Task: estimate the r2SCAN+U result for F5 Fe1 Li1 (C2/c, monoclinic).
Answer: electron effective mass along b 3.0 m_e and electron effective mass along [101] 6.1 m_e

Task: estimate the r2SCAN+rVV10 result for C14H17NO2 (P21).
Answer: electron effective mass along b 7.9 m_e, electron effective mass m_e* along the a direction 12 m_e and conduction-band effective mass normal to the (001) plane 50 m_e

Task: estimate the r2SCAN+rVV10 result for C14H8Cl2N4 (P2_1/c, monoclinic).
Answer: electron effective mass m_e* along the a direction 4.7 m_e

Task: estimate the r²SCAN result for B4 Ca1 Se7 (Pmn2_1, orthorhombic).
Answer: electron effective mass m_e* along the a direction 0.29 m_e, electron effective mass along the c axis 1.2 m_e and electron effective mass along b 4.3 m_e

Q: What does r2SCAN+rVV10 give for Tl2HfI2Br4 (C2/m)?
A: The m_e* (6° from a*) is 1.0 m_e, the electron effective mass along b is 2.2 m_e and the effective mass m_n* for electrons 6° away from the c axis is 2.5 m_e.

Task: estimate the r2SCAN+rVV10 result for Ba1 La1 Sb2 Se6 (P2_1/c, monoclinic).
Answer: m_e* (6° from a*) 0.20 m_e, effective mass m_n* for electrons 6° away from the c axis 1.7 m_e and electron effective mass along b 12 m_e

Q: What does r2SCAN+U give for BiCoO(PO4) (P21/c)?
A: The effective mass m_n* for electrons 7° away from the c axis is 30 m_e.

Task: estimate the r2SCAN+U result for Fe8 Mn1 O16 Zn3 (P-4m2, tetragonal).
Answer: m_e* in the ab plane 1.7 m_e

Task: estimate the r2SCAN+rVV10 result for Np1 S6 Tl3 Y2 (C2/m, monoclinic).
Answer: conduction-band effective mass at 3° from the normal to the (001) plane 0.87 m_e, m_e* (3° from [100]) 1.5 m_e and electron effective mass along b 1.6 m_e

Q: What does r²SCAN give for F6 Li2 Ti1 (P4_2/mnm, tetragonal)?
A: The electron effective mass along the c axis is 33 m_e.

Q: What does r2SCAN+rVV10 give for Ba1 F1 K2 Sb1 (P4/mmm, tetragonal)?
A: The m_e* in the ab plane is 0.18 m_e and the electron effective mass along the c axis is 1.2 m_e.

Task: estimate the r2SCAN+U result for Cu1 F4 Ni1 (Pc, monoclinic).
Answer: electron effective mass perpendicular to the bc plane 9.8 m_e, electron effective mass along b 11 m_e and electron effective mass along the c axis 17 m_e

Task: estimate the r2SCAN+rVV10 result for Li1 O4 Pb1 V1 (P2_1/m, monoclinic).
Answer: electron effective mass along b 1.2 m_e, electron effective mass along [101] 1.6 m_e and electron m* at 19° relative to [10−1] 35 m_e

Q: What does r2SCAN+rVV10 give for Br1 I2 Nb1 O1 (C2, monoclinic)?
A: The effective mass m_n* for electrons 5° away from the c axis is 2.8 m_e, the electron effective mass along b is 6.8 m_e and the m_e* (5° from a*) is 35 m_e.

Task: estimate the r²SCAN result for Ba1 Mo2 O12 P2 (P2_1/c, monoclinic).
Answer: m_e* (31° from [100]) 3.1 m_e, conduction-band effective mass at 31° from the normal to the (001) plane 13 m_e and electron effective mass along b 28 m_e

Q: What does r2SCAN+rVV10 give for Au1 Cd1 Na1 Te2 (Pccm, orthorhombic)?
A: The electron effective mass along b is 0.22 m_e, the electron effective mass along the c axis is 0.24 m_e and the electron effective mass m_e* along the a direction is 0.87 m_e.

Task: estimate the r2SCAN+rVV10 result for Ac1 Cs2 Sc1 Se4 (P2/m, monoclinic).
Answer: electron effective mass along b 0.46 m_e, electron m* at 11° relative to [101] 0.70 m_e and electron m* at 2° relative to [10−1] 1.1 m_e

Task: estimate the r2SCAN+rVV10 result for RbAuGeS3 (C2/m).
Answer: electron effective mass along b 0.25 m_e, electron effective mass along the c axis 1.1 m_e and electron effective mass perpendicular to the bc plane 1.6 m_e

Task: estimate the r2SCAN+U result for CoMn2Ti3(PO4)6 (P1).
Answer: electron m* at 2° relative to [111] 23 m_e

Task: estimate the r²SCAN result for Ca2NAt (P63/mmc).
Answer: m_e* in the ab plane 0.32 m_e and electron effective mass along the c axis 0.20 m_e

Task: estimate the r2SCAN+rVV10 result for As4 Ba1 Ca5 (C2/m, monoclinic).
Answer: electron effective mass along b 0.70 m_e, electron m* at 12° relative to [10−1] 0.78 m_e and electron m* at 32° relative to [101] 1.1 m_e

Task: estimate the r2SCAN+rVV10 result for Cs2(O2)Cl (C2/m).
Answer: electron effective mass along b 3.2 m_e, effective mass m_n* for electrons 12° away from the c axis 7.3 m_e and m_e* (12° from a*) 25 m_e

Q: What does r2SCAN+U give for CaCrO2Br (C2/m)?
A: The electron m* at 4° relative to [101] is 2.2 m_e, the electron effective mass along b is 4.8 m_e and the electron m* at 10° relative to [10−1] is 28 m_e.

Task: estimate the r²SCAN result for Ag2 Li1 S4 U1 (P2/m, monoclinic).
Answer: m_e* (17° from [100]) 2.9 m_e, conduction-band effective mass at 17° from the normal to the (001) plane 4.8 m_e and electron effective mass along b 11 m_e

Q: What does r2SCAN+rVV10 give for C16H15ClN2O2S (P-1, triclinic)?
A: The electron m* at 21° relative to [011] is 9.1 m_e and the electron m* at 9° relative to [01−1] is 14 m_e.

Q: What does r²SCAN give for Cd1 H5 Rb3 (I4/mcm, tetragonal)?
A: The m_e* in the ab plane is 0.88 m_e and the electron effective mass along the c axis is 0.50 m_e.

Task: estimate the r2SCAN+U result for Ca2 Lu1 O6 W1 (C2/m, monoclinic).
Answer: m_e* (4° from a*) 0.87 m_e, electron effective mass along b 1.4 m_e and effective mass m_n* for electrons 4° away from the c axis 1.5 m_e

Task: estimate the r2SCAN+U result for wolframite-type NiMoO4.
Answer: electron effective mass along the c axis 1.8 m_e, electron effective mass along b 2.0 m_e and electron effective mass m_e* along the a direction 4.4 m_e

Q: What does r²SCAN give for La1 O2 Sb1 Se1 (Cmcm, orthorhombic)?
A: The electron effective mass along the c axis is 0.42 m_e, the electron effective mass m_e* along the a direction is 0.55 m_e and the electron effective mass along b is 2.7 m_e.

Task: estimate the r2SCAN+U result for O2 V1 (P-1, triclinic).
Answer: m_e* (24° from [100]) 2.1 m_e, electron m* at 17° relative to [011] 2.3 m_e and electron m* at 22° relative to [1−10] 7.1 m_e

Q: What does r2SCAN+rVV10 give for As2 Ca1 K2 Zn1 (Ibam, orthorhombic)?
A: The electron effective mass along the c axis is 0.18 m_e, the electron effective mass m_e* along the a direction is 0.23 m_e and the electron effective mass along b is 0.26 m_e.

Task: estimate the r²SCAN result for Al1 Ge3 La9 S21 (R3, rhombohedral).
Answer: m_e* in the ab plane 1.4 m_e and electron effective mass along the c axis 0.78 m_e